Computed values

Task: estimate the r²SCAN ΔSCF on r²SCAN+rVV10 geometries result for a surface Ga atom (bonded to 5 O, and to O of the adsorbate; 1.8 Å below the adsorbate-free surface's top heavy atom) beside the adsorbed product of the step O-GaMe2* + O3 → O-GaMe(OOOMe)* (earlier: GaMe3 binds at O-H and loses Me as CH4) on hydroxyl-terminated beta-Ga2O3 (010) surface carrying 5.8 OH/nm² at terminal sites and 5.8 OH/nm² at bridging sites (surface coverage 0.73 nm⁻²) (remark: its lab check passed, but had no case like this; its calibration, in a metal, may not carry over; the product may have lower forms).
Answer: Ga 2p3/2 core ionization energy (relative to the vacuum level of the surface with no adsorbate, calibrated using one experimental peak) 1122.31 eV

Q: What does HSE06 ΔSCF on r²SCAN+rVV10 geometries give for a surface Ga atom (bonded to 3 As, and to N of the adsorbate; 0.2 Å below the adsorbate-free surface's top heavy atom) beside intact adsorbed ZrCp(NMe2)3 on clean GaAs(110) (surface coverage 0.74 nm⁻²) (remark: its lab check passed, but had no case like this; its calibration, in a metal, may not carry over)?
A: The Ga 2p3/2 core ionization energy (relative to the vacuum level of the surface with no adsorbate, calibrated using one experimental peak) is 1121.65 eV.

Q: What does HSE06 ΔSCF on r²SCAN+rVV10 geometries give for a Ga atom (in C2H6GaO; bonded to O and C, and to 2 O of the surface) of the adsorbed product of the step O-GaEt2* + H2O → O-GaEt(OH)* + C2H6 (earlier: GaEt3 binds at O-H and loses Et as C2H6) on amorphous InGaZnO4 with 6.9 OH per nm² (coverage 0.86 per nm²) (remark: its lab check passed, but had no case like this; one small patch, and a learned potential made the glass; the surface is metastable, as it has a lower form; its calibration, in a metal, may not carry over; the product may have lower forms)?
A: The Ga 2p3/2 core ionization energy (relative to the vacuum level of the surface with no adsorbate, calibrated using one experimental peak) is 1122.11 eV.